Simulation summary

monoclinic MgO₆Sr₅ (space group C2/m), (100) biaxial strain, ε_∥ = +3%, ε_⊥ = 0 by rigid-ion Morse (force field) → ΔE vs. the undeformed cell 14.91 meV/atom, direction-averaged in-plane stress σ_ip (positive for tension) 4.701 GPa
monoclinic AgCuIn₂Se₂Te₂ (space group C2) by optPBE-vdW → mean atomic volume 30.5 Å3/atom
orthorhombic Ba₃O₇Sr₄ (space group Immm), uniaxially strained by -1.2% along [001] by SevenNet-0 (machine-learned potential) → ΔE vs. the undeformed cell 0.838 meV/atom, uniaxial stress (tension positive) -1.145 GPa
tetragonal ordered Ba₀.₂₅Sr₀.₅Ca₀.₂₅O (space group P4/mmm) by rigid-ion Morse (force field) → mean atomic volume 17.2 Å3/atom